HSE06-D3//r2SCAN+rVV10 predicts that adsorbed HfCl4 on amorphous SiO2 at an OH coverage of 4.1 groups per nm² (0.69 intact molecules per nm²) (remark: the same calculation in r2SCAN+rVV10 missed its lab check; distant slab atoms move, so it may depend on the cell's size; one small patch, and a learned potential made the glass; the surface is metastable, as it has a lower form) has an adsorption energy (negative if bound) of -1.36 eV.